First-principles data

formula & symmetry & system & functional & result \\
\hline
BaLi2Te2 & I4/mmm & - & PBEsol & softest optical mode frequency at q = 0 (negative if unstable) 63.09 cm-1 \\
HfTe2 & I4/mmm & - & r2SCAN+rVV10 & softest optical mode frequency at q = 0 (negative if unstable) -176.8 cm-1 \\
C4N6 & Cmce & at 2 GPa & HSE06+D3(BJ) & softest optical mode frequency at q = 0 (negative if unstable) 80.18 cm-1 \\
BaLaGa$_2$Ge$_2$ & P$\bar{3}$m1 & - & PET-OMat-S (machine-learned potential) & softest optical mode frequency at q = 0 (negative if unstable) 80.16 cm-1 \\
ScGe$_2$ & Cmcm & +2% equibiaxial strain in (001) & PBEsol & softest optical mode frequency at q = 0 (negative if unstable) 80.62 cm-1 \\
BaRu$_2$Sn & R$\bar{3}$m & - & PBEsol & softest optical mode frequency at q = 0 (negative if unstable) 47.94 cm-1 \\
Ag$_2$CdPbTe$_4$ & I$\bar{4}$2m & - & r2SCAN & softest optical mode frequency at q = 0 (negative if unstable) 27.56 cm-1 \\
Cd$_2$OSe & P3m1 & under an applied pressure of 1 GPa & LDA & softest optical mode frequency at q = 0 (negative if unstable) 25.14 cm-1 \\
NaAg3HfS4 & P-43m & +3.38% shear strain between [001] and [110] & r2SCAN & softest optical mode frequency at q = 0 (negative if unstable) 35.00 cm-1; average ε$_∞$ 4.639; isotropically averaged refractive index n(λ → ∞) 2.154 \\
NaBeN & P6$_3$/mmc & - & LDA & softest optical mode frequency at q = 0 (negative if unstable) 162.9 cm-1 \\
Sr$_2$PtPd$_3$ & R$\bar{3}$m & -0.8% equibiaxial strain in (10$\bar{1}$0) & PBEsol & softest optical mode frequency at q = 0 (negative if unstable) 81.72 cm-1 \\
BaLaIn$_2$ & P4/mmm & - & PET-OMAD-S (machine-learned potential) & softest optical mode frequency at q = 0 (negative if unstable) 61.95 cm-1 \\